First-principles data

OH-terminated amorphous Al₂O₃ (7.2 OH nm⁻²), surface Al atom (bonded to 5 O, and to N of the adsorbate; 1.9 Å below the adsorbate-free surface's top heavy atom) beside intact adsorbed tBuNH2, coverage = 0.90/nm2
functional: r2SCAN+rVV10
remark: one small patch, and a learned potential made the glass; the surface is metastable, as it has a lower form
shortest bond length Al-O: 1.83 Å
longest bond length Al-O: 2.16 Å
bond length Al-N (to the adsorbate): 2.07 Å